compound; space group; case; theory; result
rutile GeO2; P42/mnm; N on O's site; r2SCAN with HSE06 band edges; "no. of unpaired e⁻ (charge +1) 0.00; no. of unpaired e⁻ (charge 0) 1; no. of unpaired e⁻ (charge -1) 0.00"
monoclinic LaYS3(001) surface; P2_1/m; top layer S, then Y, from the bulk band edges; HSE; ionization potential (IP) 5.58 eV